{"formula": "an O vacancy with added F near the interface of amorphous ZrO2 on amorphous Al2O3", "case": "0.1 Å into the amorphous Al2O3 from interface 1", "xc": "HSE06", "remark": "one site in one model; includes a wider rearrangement of the stack; a lower structure may be missing; not checked against measurements", "DFT reaction energy of passivation against F2 molecules, EF at mid-gap in amorphous ZrO2 (negative values exothermic) [eV]": -4.07, "reaction energy for passivating the defect with HF and liberating 1/2 H2, Fermi level at the middle of the amorphous ZrO2 band gap (exothermic negative) [eV]": -1.17}
{"formula": "an S vacancy with added 2 F near the interface of amorphous HfO2 on monolayer WS2", "case": "1.5 Å into the monolayer WS2 from interface 1", "xc": "HSE06+D3(BJ)", "remark": "one site in one model; includes a wider rearrangement of the stack; not checked against measurements", "passivation reaction energy (exothermic negative), exchanging atoms with F2 gas molecules, Fermi level at mid-gap of monolayer WS2 [eV]": -5.72, "passivation reaction energy (negative if exothermic) from 2 HF, releasing H2 (Fermi level at mid-gap of monolayer WS2) [eV]": 0.09}
{"formula": "an O vacancy with added 2 F near the interface of amorphous HfO2 on amorphous SiO2", "case": "2.0 Å into the amorphous HfO2 from interface 1", "xc": "HISS", "remark": "one site in one model; the defect moves or rebonds away from this site; a lower structure may be missing; not checked against measurements", "DFT reaction energy of passivation against F2 molecules, EF at mid-gap in amorphous HfO2 (negative values exothermic) [eV]": -8.06, "passivation reaction energy (negative if exothermic) from 2 HF, releasing H2, Fermi level at mid-gap of amorphous HfO2 [eV]": -1.97}
{"formula": "a Si dangling bond (backed by two Si and one O) with added F near the interface of SiO2 on Si0.75Ge0.25(001) strained to Si", "case": "0.8 Å into the Si0.75Ge0.25 from interface 2", "xc": "HISS", "remark": "one site in one model; the site was built around H, so may be tight; a lower structure may be missing; not checked against measurements", "ΔE(passivation) with F2 molecules as the source or sink of atoms, for εF at midgap in Si0.75Ge0.25 (negative values exothermic) [eV]": -5.09, "passivation reaction energy (negative if exothermic) from HF, releasing 1/2 H2, Fermi level at mid-gap of Si0.75Ge0.25 [eV]": -2.05}
{"formula": "N vacancy with added F near the interface of Si3N4 on the polar faces of GaN", "case": "3.4 Å inside the a-Si3N4 layer, measured from interface 1 with the Ga-face (0001) of GaN", "xc": "r2SCAN", "remark": "one site in one model; not checked against measurements", "ΔE(passivation) with F2 molecules as the source or sink of atoms, for εF at midgap in GaN (negative values exothermic) [eV]": -4.41, "passivation reaction energy (negative if exothermic) from HF, releasing 1/2 H2, Fermi level at mid-gap of GaN [eV]": -1.59}
{"formula": "arsenic-vacancy–fluorine complex near the interface of Al2O3-capped cation-terminated In0.5Ga0.5As(001)", "case": "depth 7.9 Å in In0.5Ga0.5As from interface 1, upper cation-terminated In0.5Ga0.5As(001)/Al2O3 interface", "xc": "HISS", "remark": "one site in one model; not checked against measurements", "ΔE(passivation) with F2 molecules as the source or sink of atoms, for εF at midgap in In0.5Ga0.5As (negative values exothermic) [eV]": -4.05, "passivation reaction energy (negative if exothermic) from HF, releasing 1/2 H2, Fermi level at mid-gap of In0.5Ga0.5As [eV]": -1.01}
{"formula": "V_N–2F complex near the interface of Si3N4 on the polar Al0.25Ga0.75N faces", "case": "1.2 Å on the a-Si3N4 side of interface 1, Al0.25Ga0.75N(0001) metal face", "xc": "r2SCAN", "remark": "one site in one model; not checked against measurements", "ΔE(passivation) with F2 molecules as the source or sink of atoms, for εF at midgap in Al0.25Ga0.75N (negative values exothermic) [eV]": -8.71, "passivation reaction energy (negative if exothermic) from 2 HF, releasing H2 (Fermi level at mid-gap of Al0.25Ga0.75N) [eV]": -3.08}
{"formula": "O vacancy with added F near the Al2SiO5/GaN(0001) interface", "case": "1.1 Å inside the a-Al2SiO5 layer, measured from interface 2 with the N-face (000-1) of GaN", "xc": "r2SCAN", "remark": "one site in one model; a lower structure may be missing; not checked against measurements", "ΔE(passivation) with F2 molecules as the source or sink of atoms, for εF at midgap in GaN (negative values exothermic) [eV]": -4.77, "passivation reaction energy (negative if exothermic) from HF, releasing 1/2 H2, Fermi level at mid-gap of GaN [eV]": -1.95}
{"formula": "V_O + F near the interface of a-HfO2 on a-Al2O3", "case": "within non-crystalline HfO2, 1.9 Å from interface no. 1", "xc": "HSE06", "remark": "one site in one model; the defect moves or rebonds away from this site; a lower structure may be missing; a nearby site is lower; a lower state of another sort isn't counted; not checked against measurements", "DFT reaction energy of passivation against F2 molecules, EF at mid-gap in amorphous HfO2 (negative values exothermic) [eV]": -3.46, "reaction energy for passivating the defect with HF and liberating 1/2 H2, Fermi level at the middle of the amorphous HfO2 band gap (exothermic negative) [eV]": -0.56}